Computed values

With r2SCAN, we obtain for an In atom (bonded to 5 O at 2.02 to 2.31 Å) in amorphous ternary oxide containing indium and gallium in a mole ratio of 3 to 1 (undefected host, quenched structure no. 1) (remark: such values missed their lab check, which had only other elements; a learned potential made the glass) a QCC C_Q for In-115 of 180 MHz and a quadrupolar asymmetry of 0.82.

Calculations on an In atom (bonded to 4 O; to 5 O without the defect; 2.44 Å from the defect) at an O vacancy holding one H (charge +1; as H on metal; the missing O was bonded to 3 In and 1 Zn; nearest metals Zn at 1.9 Å, In at 2.0 Å, In at 2.4 Å, In at 2.4 Å and Ga at 3.5 Å) in a-InGaZnO4 with HSE06 on r2SCAN geometries (remark: such values missed their lab check, which had only other elements; a learned potential made the glass) yield a QCC C_Q for In-115 of 352 MHz.

Calculations on an In atom (bonded to 5 O; 2.94 Å from the defect) at interstitial H (charge +1; as a hydroxyl; nearest metals Ga at 2.4 Å, In at 2.6 Å, In at 2.9 Å, Zn at 3.0 Å and Ga at 3.1 Å) in non-crystalline In–Ga–Zn oxide with [In]:[Ga]:[Zn] = 2:3:1 with LAK on r2SCAN geometries (remark: such values missed their lab check, which had only other elements; a learned potential made the glass; includes a lasting rearrangement of the glass) yield a QCC C_Q for In-115 of 231 MHz.

Calculations on an In atom (bonded to 6 O; to 5 O without the defect; 2.75 Å from the defect) at an O vacancy holding two H (charge +2; as one H on metal and a hydroxyl; the missing O was bonded to 2 In and 1 Ga; nearest metals Ga at 1.9 Å, In at 2.3 Å, In at 2.3 Å, Ga at 3.6 Å and In at 3.7 Å) in amorphous In-Ga oxide (In:Ga = 1:1) with HSE06 on r2SCAN geometries (remark: such values missed their lab check, which had only other elements; a learned potential made the glass) yield a QCC C_Q for In-115 of 336 MHz.

With LAK on r2SCAN geometries, we obtain for an In atom (bonded to 5 O; 3.97 Å from the defect) at an O vacancy holding two H (charge +2; as one H on metal and a hydroxyl; the missing O was bonded to 3 In; nearest metals In at 2.0 Å, In at 2.3 Å, In at 2.6 Å, In at 2.9 Å and In at 3.3 Å) in non-crystalline In–Ga–Zn oxide with [In]:[Ga]:[Zn] = 5:1:6 (remark: such values missed their lab check, which had only other elements; a learned potential made the glass) a QCC C_Q for In-115 of 156 MHz.

With r2SCAN, we obtain for an In atom (neighbours O at 2.06, 2.11, 2.14, 2.17 and 2.20 Å; nearest metal Zn at 2.99 Å; 2.36 Å from the defect) at an O vacancy (charge +2; the missing O was bonded to 3 In and 2 Zn; nearest metals Zn at 2.2 Å, In at 2.4 Å, In at 2.4 Å, Zn at 2.4 Å and In at 2.6 Å) in amorphous ternary oxide containing indium and zinc in a mole ratio of 1 to 2 (remark: such values missed their lab check, which had only other elements; a learned potential made the glass) a QCC C_Q for In-115 of 232 MHz and a quadrupolar asymmetry of 0.84.

With LAK on r2SCAN geometries, we obtain for an In atom (bonded to 5 O; to 6 O without the defect; 2.82 Å from the defect) at interstitial H (charge -1; as a hydroxyl; nearest metals In at 2.6 Å, In at 2.6 Å, Zn at 2.7 Å, In at 2.8 Å and In at 2.8 Å) in non-crystalline In–Ga–Zn oxide with [In]:[Ga]:[Zn] = 4:1:1 (remark: such values missed their lab check, which had only other elements; a learned potential made the glass; metals trap two of the electrons, and in HSE06 such forms are almost never as stable as charge +1) a QCC C_Q for In-115 of -303 MHz.

Calculations on an In atom (bonded to 5 O; 3.61 Å from the defect) at an O vacancy holding one H (charge -1; as H on metal; the missing O was bonded to 1 In, 1 Ga and 1 Zn; nearest metals Ga at 1.9 Å, Zn at 1.9 Å, In at 2.2 Å, In at 3.5 Å and Ga at 3.5 Å) in non-crystalline In–Ga–Zn oxide with [In]:[Ga]:[Zn] = 2:1:2 with LAK on r2SCAN geometries (remark: such values missed their lab check, which had only other elements; a learned potential made the glass; it may ionize in a larger cell; metals trap two of the electrons, and in HSE06 such forms are almost never as stable as charge +1; the sign means little, as η is near 1) yield a QCC C_Q for In-115 of 152 MHz.